## β-Si3N4(0001) with 6.0 OH and 6.0 NH per nm², carrying the product of O-H* + MoF6 → O-MoF5* + HF, reaction MoF5* + H2 → MoHF4* + HF, A = 1.50 nm² per cell
r2SCAN+rVV10 results
remark: the slab has a lower form
Mo–H bond length of the newly formed bond in the product: 1.66 Å

## amorphous SiO2 with 4.1 OH per nm², carrying the product of O-H* + Mo(PhEt)2 → O-Mo(PhEt)(PhEt·H)*, reaction Mo(PhEt)(PhEt·H)* + H2 → MoH(PhEt)* + PhEt·H2, A = 1.45 nm² per cell
r2SCAN+rVV10 results
remark: one patch of a glass that a learned potential made; the precursor's own reaction is doubtful; the slab has a lower form
Mo–H bond length of the newly formed bond in the product: 1.69 Å